Simulation summary

Q: What does LDA give for wurtzite-structure AlN containing 4.17 at.% zinc and 2.08 at.% vanadium relative to total cations (cell relaxed to zero stress, single Al45Zn2VN48 SQS, all units switched together via the layered hexagonal phase) (remark: not checked against measurements)?
A: The ferroelectric switching barrier is 181.1 meV per formula unit, the reaction energy of polarization switching, E_final − E_initial, without dopant rearrangement is 1.3 meV per formula unit and the half of the polarisation reversal 2P_s along the c-axis is 135.4 μC/cm2.

Task: estimate the HSE06 on r²SCAN+rVV10 geometries result for polar orthorhombic ZrO2 doped with 6.25% La (cation-site basis) with both compensating (1.56%) and uncompensated (1.56%) vacancies on the O sites (zero stress, one Zr30La2O62 SQS supercell, coherent switching path through the t-phase) (remark: not checked against measurements; an electronic state is unsure).
Answer: ferroelectric switching barrier 45.8 meV per formula unit

Task: estimate the r²SCAN+rVV10 result for wurtzite ZnO containing 25 at.% calcium relative to total cations (zero stress, one Zn36Ca12O48 SQS supercell, best unconstrained minimum-energy path found for switching 48 f.u.) (remark: not checked against measurements).
Answer: ferroelectric switching barrier 44.9 meV per formula unit

Q: What does PBEsol give for HfO2 doped with 12.5% W (cation-site basis) in the polar orthorhombic Pca2_1 phase, with 6.25% cation vacancies (cation-site basis) as charge compensation (zero stress, one Hf26W4O64 SQS supercell, coherent switching path through the t-phase) (remark: not checked against measurements; the tetragonal structure is distorted)?
A: The ferroelectric switching barrier is 90.9 meV per formula unit, the reaction energy of polarization switching, E_final − E_initial, without dopant rearrangement is 39.6 meV per formula unit and the half of the polarisation reversal 2P_s along the c-axis is 51.8 μC/cm2.

Q: What does r²SCAN+rVV10 give for polar orthorhombic (Pca21) ZrO2 with Mo on 6.25% of the cation sites and compensating vacancies on 3.12% of the cation sites (stress-free, one quasi-random Zr29Mo2O64 cell, uniform polarization reversal with oxygen crossing the cation planes, through Pbcm) (remark: not checked against measurements)?
A: The ferroelectric switching barrier is 126.8 meV per formula unit, the reaction energy of polarization switching, E_final − E_initial, without dopant rearrangement is 4.7 meV per formula unit and the half of the polarisation reversal 2P_s along the c-axis is 67.6 μC/cm2.

Task: estimate the LDA result for Al,F-codoped polar orthorhombic HfO2 (Pca2₁) with Al on 3.12% of cation sites and F on 1.56% of anion sites (zero pressure, single Hf31AlO63F SQS realization, uniform (no nucleation or domain walls) switching via Pbcm with through-plane O displacement past the cations) (remark: not checked against measurements).
Answer: ferroelectric switching barrier 155.9 meV per formula unit, reaction energy of polarization switching, E_final − E_initial, without dopant rearrangement 0.1 meV per formula unit and half of the polarisation reversal 2P_s along the c-axis 68.9 μC/cm2

Task: estimate the LDA result for cation-codoped polar orthorhombic ZrO2 containing Lu (6.25% of cation sites) and Ta (6.25% of cation sites) (zero stress, one Zr28Lu2Ta2O64 SQS supercell, best unconstrained minimum-energy path found for switching 32 f.u.) (remark: not checked against measurements; its saddle is one of uniform reversal).
Answer: ferroelectric switching barrier 33.7 meV per formula unit

Task: estimate the LDA result for wurtzite GaN containing 33.3 at.% scandium relative to total cations ((0001)-oriented film at 0% epitaxial strain, biaxial, one Ga32Sc16N48 special quasirandom structure, uniform switching through the hexagonal layered (h-BN-type) phase) (remark: not checked against measurements).
Answer: ferroelectric switching barrier 308.5 meV per formula unit and reaction energy of polarization switching, E_final − E_initial, without dopant rearrangement 0.6 meV per formula unit

Task: estimate the LDA result for polar orthorhombic (Pca21) HfO2 with La on 3.12% of the cation sites, Sc on 3.12% of the cation sites and compensating vacancies on 1.56% of the O sites (stress-free, one quasi-random Hf30LaScO63 cell, uniform polarization reversal through the tetragonal structure) (remark: not checked against measurements; the tetragonal structure is distorted).
Answer: ferroelectric switching barrier 63.4 meV per formula unit, reaction energy of polarization switching, E_final − E_initial, without dopant rearrangement 26.3 meV per formula unit and half of the polarisation reversal 2P_s along the c-axis 51.8 μC/cm2

Q: What does r²SCAN give for wurtzite AlN containing 4.17 at.% gadolinium relative to total cations (zero stress, one Al46Gd2N48 SQS supercell, best unconstrained minimum-energy path found for switching 48 f.u.) (remark: not checked against measurements)?
A: The ferroelectric switching barrier is 79.4 meV per formula unit.

Q: What does LDA give for polar orthorhombic (Pca21) HfO2 with uncompensated vacancies on 1.56% of the O sites ((111) film at +2% biaxial strain, Hf32O63 cell, uniform polarization reversal through the tetragonal structure) (remark: not checked against measurements)?
A: The ferroelectric switching barrier is 64.0 meV per formula unit, the reaction energy of polarization switching, E_final − E_initial, without dopant rearrangement is 2.0 meV per formula unit and the half of the polarisation reversal 2P_s along the c-axis is 52.9 μC/cm2.

Q: What does r²SCAN+rVV10 give for charge-compensated Gd/Sc co-doped polar orthorhombic HfO2 (Pca2_1) with Gd on 3.12% and Sc on 3.12% of cation sites and vacancies on 1.56% of O sites (zero stress, one Hf30GdScO63 SQS supercell, best unconstrained minimum-energy path found for switching 32 f.u.) (remark: not checked against measurements)?
A: The ferroelectric switching barrier is 48.5 meV per formula unit.

Task: estimate the PBEsol result for scandium-doped ZrO2 in the polar Pca2_1 phase, Sc on 6.25% of cation sites with compensating V_O on 1.56% of O sites ((111) layer, -3% biaxial strain, one quasi-random Zr30Sc2O63 structure, lowest polarization-inversion path found with no constraint on the path, 32 formula units) (remark: not checked against measurements; the path passes a structure below both polar states).
Answer: ferroelectric switching barrier 6.0 meV per formula unit

Q: What does r²SCAN+rVV10 give for manganese-doped ZrO2 in the polar Pca2_1 phase, Mn on 9.38% of cation sites with compensating V_O on 4.69% of O sites (zero stress, one Zr29Mn3O61 SQS supercell, best unconstrained minimum-energy path found for switching 32 f.u.) (remark: not checked against measurements; a more distorted form of the stress-free polar phase is lower; its saddle is one of uniform reversal)?
A: The ferroelectric switching barrier is 12.2 meV per formula unit.

Task: estimate the HSE06 on r²SCAN+rVV10 geometries result for scandium-doped Hf0.5Zr0.5O2 in the polar Pca2_1 phase, Sc on 6.25% of cation sites with compensating V_O on 1.56% of O sites ((111) film, -1% biaxial strain, Hf15Zr15Sc2O63 SQS cell, homogeneous polarization switching with polar and spacer layers interchanged) (remark: not checked against measurements).
Answer: ferroelectric switching barrier 51.2 meV per formula unit

Q: What does LDA give for polar orthorhombic (Pca21) HfO2 with Ti on 6.25% of the cation sites ((111) film at +3% biaxial strain, one quasi-random Hf30Ti2O64 cell, lowest unconstrained path found for polarization reversal in 32 formula units) (remark: not checked against measurements; the saddle is unconfirmed)?
A: The ferroelectric switching barrier is 59.0 meV per formula unit.

Task: estimate the r²SCAN result for wurtzite GaN containing 33.3 at.% indium relative to total cations ((0001)-oriented film at +3% epitaxial strain, biaxial, one Ga32In16N48 special quasirandom structure, uniform switching through the hexagonal layered (h-BN-type) phase) (remark: not checked against measurements).
Answer: ferroelectric switching barrier 381.4 meV per formula unit, reaction energy of polarization switching, E_final − E_initial, without dopant rearrangement 0.2 meV per formula unit and half of the polarisation reversal 2P_s along the c-axis 112.3 μC/cm2

Task: estimate the PBEsol result for polar orthorhombic (Pca21) Hf0.5Zr0.5O2 with Ti on 6.25% of the cation sites ((001) film at 0% biaxial strain, one quasi-random Hf15Zr15Ti2O64 cell, uniform polarization reversal with the polar and spacer layers swapping roles) (remark: not checked against measurements).
Answer: ferroelectric switching barrier 55.6 meV per formula unit, reaction energy of polarization switching, E_final − E_initial, without dopant rearrangement -0.1 meV per formula unit and half of the polarisation reversal 2P_s along the c-axis 54.2 μC/cm2

Task: estimate the r²SCAN+rVV10 result for polar orthorhombic Hf0.5Zr0.5O2 (space group 29) with a cation-site Ti fraction of 18.8% (zero stress, one Hf13Zr13Ti6O64 SQS supercell, coherent switching path through the t-phase) (remark: not checked against measurements; the tetragonal structure is distorted).
Answer: ferroelectric switching barrier 47.6 meV per formula unit, reaction energy of polarization switching, E_final − E_initial, without dopant rearrangement -1.2 meV per formula unit and half of the polarisation reversal 2P_s along the c-axis 51.5 μC/cm2

Task: estimate the PBEsol result for cation-codoped polar orthorhombic ZrO2 containing Y (12.5% of cation sites) and Mo (6.25% of cation sites) (zero stress, one Zr26Y4Mo2O64 SQS supercell, coherent switching path through the t-phase) (remark: not checked against measurements; probably an upper bound).
Answer: ferroelectric switching barrier 16.8 meV per formula unit

Q: What does r²SCAN+rVV10 give for wurtzite GaN containing 25 at.% indium relative to total cations (zero stress, one Ga36In12N48 SQS supercell, best unconstrained minimum-energy path found for switching 48 f.u.) (remark: not checked against measurements)?
A: The ferroelectric switching barrier is 115.4 meV per formula unit.

Q: What does PBEsol give for aluminum-doped Hf0.5Zr0.5O2 in the polar Pca2_1 phase, Al on 6.25% of cation sites with compensating V_O on 1.56% of O sites ((111) film, +1% biaxial strain, Hf15Zr15Al2O63 SQS cell, homogeneous polarization switching via the tetragonal phase) (remark: not checked against measurements; the tetragonal structure is distorted)?
A: The ferroelectric switching barrier is 45.8 meV per formula unit, the reaction energy of polarization switching, E_final − E_initial, without dopant rearrangement is 35.0 meV per formula unit and the half of the polarisation reversal 2P_s along the c-axis is 42.5 μC/cm2.

Q: What does LDA give for wurtzite Al0.67Sc0.33N with La on 16.7% of the cation sites ((0001) film at -2% biaxial strain, one quasi-random Al24Sc16La8N48 cell, lowest unconstrained path found for polarization reversal in 48 formula units) (remark: not checked against measurements)?
A: The ferroelectric switching barrier is 38.7 meV per formula unit.

Task: estimate the PBEsol result for polar orthorhombic (Pca21) ZrO2 with Ge on 6.25% of the cation sites ((001) film at -2% biaxial strain, one quasi-random Zr30Ge2O64 cell, uniform polarization reversal through the tetragonal structure) (remark: not checked against measurements).
Answer: ferroelectric switching barrier 26.7 meV per formula unit, reaction energy of polarization switching, E_final − E_initial, without dopant rearrangement 9.4 meV per formula unit and half of the polarisation reversal 2P_s along the c-axis 52.7 μC/cm2